Computed values

cubic tin (Pm-3m) by PBE -> density 6.691 g/cm³, mean distance to the nearest neighbour 3.089 Å, lattice constant a 3.089 Å, mean distance from the Sn site to its 3 nearest neighbours 3.089 Å; vs observed: Sn (A5, I41/amd): density = 7.3 g/cm³ (298 K)
thiospinel CoNi2S4 (Fd-3m), under biaxial strain of -1% in the (100) plane by PBE -> density 4.927 g/cm³, mean distance to the nearest neighbour 2.172 Å, shortest distance from Co to its first shell of neighbours 2.129 Å, longest distance from Co to its first shell of neighbours 2.134 Å, strain normal to the (100) plane 0.979 %